harmonic transition-state theory on r2SCAN+rVV10//rev-vdW-DF2 predicts that the surface reaction CHCCHC(C)CHC_ads → CCHC(C)CHC_ads + CH_ads over Ru(10-11) (remark: the same calculation in rev-vdW-DF2 missed its lab check on barriers) has a log10 of the rate constant of the forward reaction in s⁻¹ at 200 °C of 6.4, a log10 of the rate constant of the forward reaction in s⁻¹ at 300 °C of 7.5, a log10 of the rate constant of the forward reaction in s⁻¹ at 400 °C of 8.3 and a log10 kb (s⁻¹ per site, unit coverages) at 300 °C of -2.4.
r2SCAN+rVV10 predicts that RuCp2 adsorbed on TiN(111), with a full layer of O in the places of the next N, and H on one O in three (coverage 1.08 per nm², intact) (remark: an idealized termination) has a shortest adsorbate-surface Ru(ads)···H(surf) contact (non-bonded) of 2.69 angstrom and a largest change in Ru-C bond length on adsorption of 0.015 angstrom.
PBEsol ΔSCF on r2SCAN+rVV10 geometries gives a surface Al atom (bonded to 6 Ni and 2 Al, and to O of the adsorbate; 0.2 Å above the adsorbate-free surface's top heavy atom; one of 2 alike) beside intact adsorbed Ti(OMe)4 on clean NiAl(110) slab (areal coverage of 1.08 per square nanometer) (remark: its lab check passed, but had no case like this) an EB(Al 2p3/2) − EB(substrate Al 2p3/2) of 0.42 eV.
LDA predicts that Zn/Nb co-doped zinc-blende GaN (4.17% Zn and 2.08% Nb, as fractions of cation sites) (σ = 0, single SQS configuration, Ga45Zn2NbN48) (remark: not checked against measurements) has an a of 4.468 angstrom.
r2SCAN+rVV10 predicts that rutile TiO2 with 1 Ti replaced by Zn and 1 oxygen vacancy in a supercell of 12 formula units (minimum-energy configuration among those sampled, fully optimized, Pm symmetry, axes as in undistorted rutile, ordered a ≤ b) (remark: not checked against measurements; the cell is polar, so this may be a frozen ferroelectric's response; undoped rutile TiO2 comes out much too soft; includes local shifts around the defects) has a polarization estimated from nominal ionic charges of 10.4 μC/cm2.
r2SCAN+rVV10//rev-vdW-DF2 predicts that MoCl4 on Mo(110) with 3.6 preadsorbed C2H5 per nm² (in-plane cell area 1.12 nm²) (remark: the same calculation in rev-vdW-DF2 missed its lab check on clean surfaces; it may split as it lands) has a ΔE_ads (negative for stable adsorption) of -4.81 eV.
r2SCAN + Boltzmann transport with a constant mean free path gives LaCoAl4 intermetallic [Pmma, #51] (crystal structure from r²SCAN, cell edges b, c, a in order of increasing length) (remark: this method missed its lab check; a component's sign depends on the scattering that is assumed; the bands' parts of the mean Hall coefficient nearly cancel, so unequal scattering could change even its sign) an ordinary low-field Hall coefficient RH for B ∥ a at 295 K (negative for electrons) of -4.99 ×10⁻¹⁰ m³/C, an ordinary low-field Hall coefficient RH for B ∥ b at 295 K (negative for electrons) of 3.50 ×10⁻¹⁰ m³/C, a weak-field ordinary Hall constant at 295 K for a c-axis field (positive if hole-like) of 7.24 ×10⁻¹⁰ m³/C and a direction-averaged ordinary low-field Hall coefficient RH at 295 K (negative for electrons) of 1.92 ×10⁻¹⁰ m³/C.
r2SCAN+rVV10 gives the band of the O-H stretch of weakly hydrogen-bonded OH bonded to Si (the higher in wavenumber of 2 such; 2 modes per cell) at the reacting site after the step O-H* + HfBr4 → O-HfBr3* + HBr on Q³ α-cristobalite SiO2(101) surface (4.9 SiOH nm⁻²) (in-plane cell area of 1.6 nm²) (remark: the product may have lower forms) a mean length of the bonds involved in the stretch of 0.964 angstrom, a Cartesian interatomic force constant along the bond of 48.8 eV/Å² and a hydrogen-bond length from H to Br or O of 2.57 Å.
r2SCAN with HSE06 band edges predicts that interstitial F in rutile GeO2 [P42/mnm] (remark: a lower state may be missing; the host's gap may be too narrow; the carriers probably lie mostly on the host's atoms) has a transition level (+/-) above Ev of 2.28 eV and a transition level (+/-) below Ec of 1.48 eV.
harmonic transition-state theory on r2SCAN+rVV10//rev-vdW-DF2 gives the surface reaction CHCCH_ads → CHC_ads + CH_ads over Rh(111) (remark: the same calculation in rev-vdW-DF2 missed its lab check on barriers; the slab's lower magnetic state isn't used) a log10 of the rate constant of the forward reaction in s⁻¹ at 200 °C of 0.7, a log10 of the rate constant of the forward reaction in s⁻¹ at 300 °C of 2.9, a log10 of the rate constant of the forward reaction in s⁻¹ at 400 °C of 4.5 and a log10 kb (s⁻¹ per site, unit coverages) at 300 °C of 1.0.
r2SCAN+rVV10 predicts that polar orthorhombic ZrO2 containing Ge on 12.5% of the cation sites in a planar arrangement, adjacent cation planes normal to the a axis being filled in turn (zero stress, Zr28Ge4O64 supercell, homogeneous switching via Pbcm with O atoms crossing the cation planes) has a mean anion shift relative to the cation sublattice of 0.861 angstrom and a path-averaged effective charge of an anion of -2.04 e.
HSE06 (partly with r2SCAN force constants) + T-matrix and Boltzmann transport predicts that a N_As center in c-BAs (1E20 defects/cm3, defect charge -1 e, 1 unpaired e⁻, N relaxed away from the ideal site, free-carrier scattering not included) (remark: the same calculation in r2SCAN missed its lab check on dopants that give free carriers; leaves out scattering by the defect's spin or reorientation; from a small supercell, whose images affect the defect strongly) has an average phonon-defect scattering rate at 1.5 THz of 0.47 ns⁻¹, an average phonon-defect scattering rate at 2 THz of 1.5 ns⁻¹, an average phonon-defect scattering rate at 3 THz of 8.7 ns⁻¹, an average phonon-defect scattering rate at 4 THz of 37 ns⁻¹, an average phonon-defect scattering rate at 6 THz of 65 ns⁻¹ and an average phonon-defect scattering rate at 8 THz of 81 ns⁻¹.
rev-vdW-DF2 predicts that the reaction CH3O* → HCHO* + H* on Mo/N-terminated β-Mo2N(001) (remark: not checked against measurements) has a surface reaction energy ΔE, each adsorbate in its own cell of -0.41 eV.
PBE0-D3(BJ)//ωB97X-D3(BJ) gives gaseous CF2=C=CF2 (name: tetrafluoroallene) (remark: this method's mean absolute error is over its lab check's limit) an adiabatic electron affinity (AEA) of 0.61 eV.
LDA predicts that polar orthorhombic (Pca21) ZrO2 with Sc on 6.25% of the cation sites and V on 6.25% of the cation sites (stress-free, one quasi-random Zr28Sc2V2O64 cell, single domain, axis 1 the long one and 3 along the polarization as counted from fluorite) (remark: not checked against measurements) has a 33 component of the piezoelectric strain tensor d of -3.6 pm/V, a 31 component of the piezoelectric strain tensor d of -5.4 pm/V, a 32 component of the piezoelectric strain tensor d of -4.6 pm/V, a 15 component of the piezoelectric strain tensor d of 8.1 pm/V, a 24 component of the piezoelectric strain tensor d of 10.6 pm/V and a thin-film piezoelectric coefficient d33,f along c, substrate-clamped of -6.62 pm/V.
r2SCAN+SOC + Boltzmann transport with a constant relaxation time gives CaPtGa intermetallic [Pnma, #62] (relaxed using the r2SCAN functional, b the shortest axis and c the longest) (remark: the same calculation in r2SCAN missed its lab check on Hall coefficients for a constant mean free path; the mean Hall coefficient's sign depends on the scattering that is assumed; so anisotropic that a polycrystal's value can lie far from the mean) an ordinary low-field Hall coefficient RH for B ∥ a at 295 K (negative for electrons) of 1.64 ×10⁻¹⁰ m³/C, an ordinary low-field Hall coefficient RH for B ∥ b at 295 K (negative for electrons) of -2.96 ×10⁻¹⁰ m³/C, a weak-field ordinary Hall constant at 295 K for a c-axis field (positive if hole-like) of 0.649 ×10⁻¹⁰ m³/C and a direction-averaged ordinary low-field Hall coefficient RH at 295 K (negative for electrons) of -0.225 ×10⁻¹⁰ m³/C.
r2SCAN gives Gd-doped layered hexagonal Al0.75Sc0.25N (16.7% of cation sites, layers held flat) (σ = 0, single SQS configuration, Al28Sc12Gd8N48) (remark: not checked against measurements) an a of 3.521 angstrom and a lattice parameter c of 4.489 angstrom.
HSE06 ΔSCF on r2SCAN+rVV10 geometries gives an F atom (bonded to C; one of 6 alike) of intact adsorbed octafluorocyclobutane on bare monoclinic HfO2(-111) (coverage 0.76 per nm²) (remark: not checked against measurements) a F 1s binding energy shift relative to F bonded to C in gas-phase C4F8 of -0.27 eV.
r2SCAN on r2SCAN+rVV10 geometries gives a C atom (in CH3; bonded to 3 H, and to Al of the surface) of reacted GaMe3 (split into C2H6Ga (on Al) and CH3 (on Al)) on bare Al(111) (coverage 0.91 per nm²) (remark: other products may be lower) a ground-state partial charge on C from Bader analysis of -0.74 e, a net Bader charge of the core-ionized carbon atom, core-hole charge included of -1.35 e and a Bader electron gain ΔN of the adsorbate in response to core ionization (overestimates the transferred charge) of 0.50.
r2SCAN-D4//ωB97X-D3(BJ) predicts that the Ge(OH)2⁺ + H + 2e⁻ channel in electron ionization of gaseous GeH(OH)2 (remark: not checked against measurements) has an Eth (thermochemical, 0 K) of 10.72 eV.
transition-state theory on r2SCAN+rVV10 gives H2O adsorbed on a full inhibitor layer of acetic acid (bound by AcOH → C2H3O2* + ½ H2; 7.4 per nm²) on bare W(110) surface (cell footprint 1.48 nm², gas pressure set to 10 Pa) (remark: this method missed its lab check on layers' densities and losses) a log10 of the fractional coverage of physisorbed or chemisorbed intact molecules in equilibrium with the gas at 250 °C, not counting reactions of -9.0.
r2SCAN+rVV10 predicts that Hf0.5Zr0.5O2:(Sc,Ta) in the polar Pca2₁ phase, on 12.5% and 12.5% of cation sites respectively (σ = 0, single SQS configuration, Hf12Zr12Sc4Ta4O64) has a cell volume normalised by the number of cation sites of 33.02 Å3 and a mean polar displacement of the anions from their fluorite sites of 0.285 angstrom.
transition-state theory on ωB97M-V//r2SCAN+rVV10 gives the reaction O-H* + Ru(tmm)(CO)3 → O-Ru(CO)3(tmm·H)* (Ru(tmm)(CO)3 = tricarbonyl(trimethylenemethane)ruthenium) at a full inhibitor layer of acetic acid (bound by AcOH + OH* → C2H3O2* + H2O; 5.4 per nm²) on a-Al2O3 (7.2 OH/nm²) (cell footprint 1.11 nm², gas pressure set to 10 Pa) (remark: not checked against measurements; a surface atom is drawn up, over an unknown barrier; from a constrained structure, not a true saddle; one patch of a glass that a learned potential made; the reference layer relaxed to a lower form; the slab has a lower form; with estimated vibrations) a log k (base 10, k in s⁻¹) for the surface reaction from the adsorbed state at 250 °C of -27.2.
HSE06 predicts that N on As's site next to a vacancy of As in zinc-blende GaAs [F-43m] (in its lowest form at each charge) has a lowest (most negative or least positive) strain derivative of the formation energy among defect orientations, (001) biaxial tension, charge state +3, Fermi level at the valence band maximum of -25 meV/%, a largest (most positive) strain derivative of the formation energy among defect orientations, (001) biaxial tension, charge state +3, Fermi level at the valence band maximum of 47 meV/%, a strain derivative of the defect formation energy for uniaxial stress along [110] (tensile strain positive), charge state +3, EF at the VBM, minimum over defect orientations of -39 meV/% and a formation energy change per unit tensile strain under [110] uniaxial stress, highest value over orientations, q = +3, EF at the valence band maximum of 27 meV/%.